First-principles data

| Crystal | Case | Functional | Remark | Absolute electrostatic potential energy difference between the vacuum regions on either side of the slab [eV] |
|---|---|---|---|---|
| a free-standing (010) film of 6 cation layers cut from polar orthorhombic (Pca21) HfO2 | polar axis c, with 3 H2O taken up on each face per 26 Å² cell | r2SCAN on r2SCAN+rVV10 geometries | not checked against measurements; some molecules are loosely bound and turn easily; sensitive to the arrangement of H | 0.04 |
| a free-standing (001) film of 6 cation layers cut from monoclinic (P21/c) ZrO2 | with 2 × (O replaced by NH) on each face per 27 Å² cell | r2SCAN on r2SCAN+rVV10 geometries | not checked against measurements; sensitive to the arrangement of H | 0.00 |
| unsupported (101) nanosheet comprising 6 cationic layers of t-Hf$_{0.5}$Zr$_{0.5}$O$_{2}$ (P42/nmc) | indexed on a 3.6 × 3.6 × 5.2 Å cell, Hf and Zr in alternate planes, with 2 H2O taken up on each face per 45 Å² cell | LDA on r2SCAN+rVV10 geometries | not checked against measurements; sensitive to the arrangement of H | 0.15 |